Formula & Symmetry & System & Method & Remark & Result \\
\hline
SiH$_3$Cl* on acac-precovered NiSi(111) (mixed Ni–Si termination, 1.9 acac ligands/nm²) & - & 1.54 nm² cell, acac: acetylacetonate & rev-vdW-DF2 & - & net Bader charge on the adsorbate -0.04 e; work function change on adsorption 0.14 eV; highest harmonic wavenumber of the adsorbate 2192 cm-1 \\
Si2N2O & - & recoiling O atom, sinoite structure, axes c < b < a, bonded to 2 Si, 200-atom cell at 0 K, kicked about 3° off the line of one of its bonds, towards that neighbour, 3° from pointing at a bonded neighbour, 84° from the c axis, on a line that passes 0.1 Å from the Si atom 1.6 Å ahead & r2SCAN molecular dynamics & the pseudopotentials are a few % off in the closest collision & farthest excursion of the struck atom (after a recoil of 46.9 eV) 3.11 Å; farthest excursion of the struck atom (after a recoil of 51.4 eV) 4.30 Å \\
alpha-quartz GeO2 & P3121 & Sb migration by the interstitial mechanism, path: the lowest for long-range travel along one line, charge +3 & HSE06 & a rival form or path lies close; not checked against measurements & migration volume (positive if pressure raises the barrier) 4.2 Å³; slope of the migration barrier with tensile biaxial strain in the (001) plane -29 meV/%; slope of the migration barrier with tensile strain under uniaxial stress along [100] (minimum over orientations) -19 meV/%; slope of the migration barrier with tensile strain under uniaxial stress along [100] (maximum over orientations) 2 meV/% \\
amorphous In-Ga oxide (In:Ga = 1:1) & - & O atom (bonded to 2 In and 1 Ga; 3.19 Å from the defect) at interstitial H (charge -1; as H on metal; nearest metals Ga at 1.7 Å, In at 1.8 Å, Ga at 2.7 Å, In at 3.1 Å and Ga at 3.3 Å) & LAK on r2SCAN geometries & such values missed their lab check; a learned potential made the glass; usually not the lowest form at this charge; includes a lasting rearrangement of the glass & quadrupole coupling C_Q of ¹⁷O 4.79 MHz \\
wurtzite BeO & P63mc & Li on Be's site next to a vacancy of Be, in its lowest form at each charge & HSE06 & not checked against measurements & transition level above valence band (0/-1) 1.59 eV; pressure coefficient of the transition level's height above the valence band (0/-1) 6 meV/GPa; pressure coefficient of the transition level's depth below the conduction band (0/-1) 44 meV/GPa \\
α-cristobalite SiO$_2$(101) with a single-silanol density of 4.9 nm⁻² & - & band of the O-H stretch of weakly hydrogen-bonded OH bonded to Si (one mode per cell) at the reacting site before the step O-HfCl3* + tBuOH → O-HfCl2(OtBu)* + HCl (earlier: HfCl4 binds at O-H and loses Cl as HCl), slab model with a cell area of 1.6 nm² & PBEsol & such values missed their lab check in r2SCAN+rVV10 & harmonic wavenumber 3611 cm-1 \\
bare GaP(110) surface & - & etch step *GaF2 + HF(g) → *GaF2-F + H (on 1 P), where F is shared with Ga (HF splitting its H-F bond; once the site has reacted with 2 HF), in-plane supercell area: 1.25 nm2 & RPBE//r2SCAN+rVV10 & not checked against measurements; a barrierless path may exist & activation barrier (from an intermediate) 0.64 eV; transition-state energy (relative to the separated reactants) -0.32 eV; reverse barrier (from an intermediate) 0.63 eV \\
unpassivated clean GaSb(110) surface & - & reaction NH2N(CH3)2(g) → NH2* + N(CH3)2* (dissociative adsorption; NH2 goes to the Sb atom and N(CH3)2 to the Ga atom) at two bonded surface atoms (bare Ga and bare Sb), 1.58 nm² simulation cell & transition-state theory on r2SCAN+rVV10 & this method missed its lab check on barriers; its electronic state is in doubt & log10 of the rate of crossing the barrier in s⁻¹ (from the gas at 1 Torr, per free site, 400 °C) 0.1; log10 of the rate of crossing the barrier in s⁻¹ (from the gas at 1 Torr, per free site, 550 °C) 0.3; log10 of the rate of crossing the barrier in s⁻¹ (from the gas at 1 Torr, per free site, 700 °C) 0.5; log10 of the rate constant of crossing the barrier in s⁻¹ (from the adsorbed state, 400 °C) 3.1; log10 of the rate constant of crossing the barrier in s⁻¹ (from the adsorbed state, 550 °C) 5.0; log10 of the rate constant of crossing the barrier in s⁻¹ (from the adsorbed state, 700 °C) 6.3 \\